{"compound": "N at the Σ5 (210)[001] symmetric tilt grain boundary in fcc Cu", "system": "one solute atom per 0.86 nm²", "method": "r2SCAN", "remark": "not checked against measurements", "E_seg^FS (interstitial site in bulk Cu → most stable site on either fracture surface, negative = bound) [eV]": -1.21}
{"compound": "O at the Cu(111)/bilayer graphene coincidence interface", "system": "one solute atom in 0.66 nm², cells matched 12:13 at the surfaces, in-plane twist 16.1°, graphene strains -1.5% and -1.5%", "method": "r2SCAN+rVV10", "remark": "not checked against measurements; an idealized interface, with no sites tried inside the graphene", "free-surface segregation energy from an interstitial site in bulk Cu (negative if bound) (solute on the graphene fracture surface) [eV]": 1.15}
{"compound": "C at the coincidence interface of Cu(111) with N-terminated WC-type TaN(0001)", "system": "one solute atom per 0.66 nm², matched at 4:3 surface cells, rotated by 30°, TaN strained by -0.6% and -0.6%", "method": "r2SCAN", "remark": "not checked against measurements; an idealized interface, with no sites tried inside the TaN; the fracture surfaces are metastable", "surface segregation energy of an interstitial solute from bulk Cu onto the TaN fracture surface (< 0 when bound) [eV]": -1.41}
{"compound": "N at the Cu(111)/β-Si3N4(0001) coincidence interface", "system": "one solute per 0.50 nm² of interface, lattice-matched at 9:1 surface cells with a 0° twist, mismatch strain of -0.3% and -0.3% taken up by Si3N4", "method": "r2SCAN", "remark": "not checked against measurements; an idealized interface, with no sites tried inside the Si3N4; may not be fully relaxed; the conductor would break within itself first; the fracture surfaces are metastable", "ΔEFS of an interstitial solute, bulk Cu site to Cu fracture surface (negative if bound) [eV]": -1.33}
{"compound": "O at the Cu(111)/TiN(111) coincidence interface with N-terminated TiN", "system": "one solute per 0.66 nm² of interface, lattice-matched at 4:3 surface cells with a 30° twist, mismatch strain of -2.4% and -2.4% taken up by TiN", "method": "r2SCAN", "remark": "not checked against measurements; an idealized interface, with no sites tried inside the TiN", "ΔEFS of an interstitial solute, bulk Cu site to Cu fracture surface (negative if bound) [eV]": -1.88}
{"compound": "H at the metal/ceramic-type coincidence boundary joining Cu(111) to the Si-terminated (111) face of 3C-SiC", "system": "one solute per 0.72 nm² of interface, lattice-matched at 13:9 surface cells with a 13.9° twist, mismatch strain of -1.4% and -1.4% taken up by SiC", "method": "r2SCAN", "remark": "not checked against measurements; an idealized interface, with no sites tried inside the SiC; the conductor would break within itself first; includes a transfer of charge that parted faces wouldn't have", "surface segregation energy of an interstitial solute from bulk Cu onto the SiC fracture surface (< 0 when bound) [eV]": -1.96}
{"compound": "O at the coherently matched interface of an h-BN bilayer with Cu(111)", "system": "one solute per 0.66 nm² of interface, lattice-matched at 1:1 surface cells with a 0° twist, mismatch strain of 0.7% and 0.7% taken up by BN", "method": "r2SCAN+rVV10", "remark": "not checked against measurements; an idealized interface, with no sites tried inside the BN", "ΔEFS of an interstitial solute, bulk Cu site to Cu fracture surface (negative if bound) [eV]": -1.91}